Computed values

formula & space group & system & theory & remark & result \\
\hline
Hf4RhZn & P4/mmm & - & HSE & - & near-Fermi-level density of states (DOS, window half-width ≈ 0.2 eV) 0.453 states/eV per atom; G$_{VRH}$ 63.94 GPa; aggregate Young's modulus Y (VRH) 164.8 GPa; second-order elastic constant C$_{11}$ 213.2 GPa; second-order elastic constant C$_{12}$ 93.06 GPa; second-order elastic constant C$_{13}$ 99.70 GPa \\
SrSb$_{2}$SnO$_{6}$ & R3 & under uniaxial strain of +4.5% in the [0001] direction, other dimensions fixed & HSE & - & computed bandgap energy 4.37 eV \\
Ba$_{4}$N$_{2}$FI & R$\bar{3}$m & - & r²SCAN & without LO-TO splitting & highest-frequency Γ mode without LO–TO splitting 409 1/cm \\
W$_{2}$VC$_{2}$Si & Cm & - & SevenNet-l3i5 (machine-learned potential) & without LO-TO splitting & highest-frequency Γ mode without LO–TO splitting 614 1/cm \\
ordered Mg$_{0.5}$Zn$_{0.5}$Ti & P4mm & keeping the MgSc$_{2}$Zn lattice & vdW-DF2 & - & near-Fermi-level density of states (DOS, window half-width ≈ 0.2 eV) 1.226 states/eV per atom; mean Fermi velocity ⟨v$_{F}$⟩ 2.064 10⁵ m/s \\
monoclinic AlNbO4 & C2/m & +3% uniaxial strain along [010], other dimensions held & GGA-PBEsol & - & E(ε) − E(0) 10.56 meV/atom; stress along the uniaxial loading direction (positive for tension) 9.252 GPa \\
HfZrN & Cmmm & - & HSE & without LO-TO splitting & highest-frequency Γ mode without LO–TO splitting 570 1/cm \\
MgY2Co2 & Immm & at 1.5 GPa & GGA-PBEsol & - & V/N 18.6 A^3/atom \\